a bilayer of HfSSe (S-Hf-Se from the bottom) on HfSe2 in AbC CbA stacking (sites lettered from the bottom, anions in capitals, strained to a common lattice) was studied in optB86b-vdW (remark: not checked against measurements; sensitive to the choice of valence shells), where its energy relative to AbC AcB stacking equals 62.76 meV per unit cell and its interlayer spacing between the facing atomic planes equals 3.560 Å.
the P21/c monoclinic phase of Hf₀.₅Zr₀.₅O₂ with Ba dopants at 3.12% of cation sites and charge-neutralizing O vacancies at 1.56% of sites (lattice-matched to the polar phase's (001) plane under +2% biaxial strain, own minimum-energy orientation, cation disorder from a single Zr₁₆Hf₁₅BaO₆₃ SQS) was studied in r²SCAN+rVV10 (remark: not checked against measurements), where its theoretical band gap (counting any defect levels) equals 4.27 eV.
Within PBEsol on r²SCAN geometries, W diffusion via vacancies in trinickel silicide (Ni₃Si) [Pm3̄m] (substitutional on the Ni site, paired with a Ni vacancy, chemical potentials limited by the elemental phases or spontaneous vacancy formation, competing compounds neglected) (remark: the same calculation in r2SCAN missed its lab check; an upper bound; diffusion in real samples may be far faster) is found to have an activation energy of diffusion with equilibrium vacancies (Ni-rich) of 2.45 eV and an activation energy of diffusion with equilibrium vacancies (Si-rich) of 1.75 eV.
Within ωB97M-V/SMD//B3LYP-D4, the initial intermediate of the aqueous cleavage of the Hf-O bond in Hf(OH)₃-OHf(OH)₃, a cluster model for HfO₂, by H₂O₂ with its O-O bond intact (3 further explicit waters, etchant at 1 mol/L, a path on which the metal first binds the new group; at this point: with the bond whole and a new group other than water on the metal) is found to have a Hf-O Wiberg bond order (bond to the leaving group) of 0.43.